EuGe3Pt (100) surface (space group I4mm), 4.4 Å film | PBEsol | surface formation energy: 0.94 J/m2
IrO4Ta (100) surface (space group C2/m), 17.8 Å film | HSE06 | surface formation energy: 1.62 J/m2